Calculated properties

Si3Cl8 [F-43c] was studied in r2SCAN with spin–orbit coupling, where its VB spin splitting equals 0.00 meV and its conduction-electron spin splitting equals 0.00 meV.
Within r2SCAN with spin–orbit coupling, YPTe [Pnma] is found to have a VB spin splitting of 0.00 meV, a valence-band spin-splitting coefficient α of 0.00 eV Å, a conduction-electron spin splitting of 0.00 meV and a conduction band spin splitting parameter αc of 0.00 eV Å.
Within r2SCAN with spin–orbit coupling, TlInAl2Br8 [R-3] is found to have a VB spin splitting of 0.00 meV, a valence-band spin-splitting coefficient α of 0.00 eV Å, a conduction-electron spin splitting of 0.00 meV and a conduction band spin splitting parameter αc of 0.00 eV Å.
Within r2SCAN with spin–orbit coupling, Cs4CaCd3F12 [Im-3m] is found to have a VB spin splitting of 0.00 meV, a valence-band spin-splitting coefficient α of 0.00 eV Å, a conduction-electron spin splitting of 0.00 meV and a conduction band spin splitting parameter αc of 0.00 eV Å.
Li2S·5H2O [Cmcm] was studied in r2SCAN with spin–orbit coupling, where its VB spin splitting equals 0.00 meV, its valence-band spin-splitting coefficient α equals 0.00 eV Å, its conduction-electron spin splitting equals 0.00 meV and its conduction band spin splitting parameter αc equals 0.00 eV Å.
NaIn(TeO3)2 [Pbca] was studied in r2SCAN with spin–orbit coupling, where its VB spin splitting equals 0.00 meV, its valence-band spin-splitting coefficient α equals 0.00 eV Å, its conduction-electron spin splitting equals 0.00 meV and its conduction band spin splitting parameter αc equals 0.00 eV Å.
Within r2SCAN with spin–orbit coupling, KGaGe2F8 [P-1] is found to have a VB spin splitting of 0.00 meV, a valence-band spin-splitting coefficient α of 0.00 eV Å, a conduction-electron spin splitting of 0.00 meV and a conduction band spin splitting parameter αc of 0.00 eV Å.
K3ZnH5 [I4/mcm] was studied in r2SCAN with spin–orbit coupling, where its VB spin splitting equals 0.00 meV, its valence-band spin-splitting coefficient α equals 0.00 eV Å, its conduction-electron spin splitting equals 0.00 meV and its conduction band spin splitting parameter αc equals 0.00 eV Å.
Within r2SCAN with spin–orbit coupling, C6H8Ag2N4O6S [P-1] is found to have a VB spin splitting of 0.00 meV, a valence-band spin-splitting coefficient α of 0.00 eV Å, a conduction-electron spin splitting of 0.00 meV and a conduction band spin splitting parameter αc of 0.00 eV Å.
Cs3Ag2Br2Cl3 [I4/mmm] was studied in r2SCAN with spin–orbit coupling, where its VB spin splitting equals 0.00 meV, its valence-band spin-splitting coefficient α equals 0.00 eV Å, its conduction-electron spin splitting equals 0.00 meV and its conduction band spin splitting parameter αc equals 0.00 eV Å.
Within r2SCAN with spin–orbit coupling, Cs3Cd2Br3Cl4 [Immm] is found to have a VB spin splitting of 0.00 meV, a valence-band spin-splitting coefficient α of 0.00 eV Å, a conduction-electron spin splitting of 0.00 meV and a conduction band spin splitting parameter αc of 0.00 eV Å.
Within r2SCAN with spin–orbit coupling, ZnTaO3 [P-1] is found to have a VB spin splitting of 0.00 meV, a valence-band spin-splitting coefficient α of 0.00 eV Å, a conduction-electron spin splitting of 0.00 meV and a conduction band spin splitting parameter αc of 0.00 eV Å.
C22H16Cl2N6O4 [P-1] was studied in r2SCAN with spin–orbit coupling, where its VB spin splitting equals 0.00 meV, its valence-band spin-splitting coefficient α equals 0.00 eV Å, its conduction-electron spin splitting equals 0.00 meV and its conduction band spin splitting parameter αc equals 0.00 eV Å.
K2LiCuH4 [Fddd] was studied in r2SCAN with spin–orbit coupling, where its VB spin splitting equals 0.00 meV, its valence-band spin-splitting coefficient α equals 0.00 eV Å, its conduction-electron spin splitting equals 0.00 meV and its conduction band spin splitting parameter αc equals 0.00 eV Å.
Within r2SCAN with spin–orbit coupling, C15H16O3S [Pc] is found to have a VB spin splitting of 0.00 meV and a conduction-electron spin splitting of 0.00 meV.
HfTe2S6 [C2/m] was studied in r2SCAN with spin–orbit coupling, where its VB spin splitting equals 0.00 meV, its valence-band spin-splitting coefficient α equals 0.00 eV Å, its conduction-electron spin splitting equals 0.00 meV and its conduction band spin splitting parameter αc equals 0.00 eV Å.